Simulation summary

hexagonal Ti₂CdC (P6₃/mmc), V_Ti[0], 32-atom cell by DFT-PBEsol => mean density of states in a window of roughly ±0.4 eV centred on EF 0.692 states/eV per atom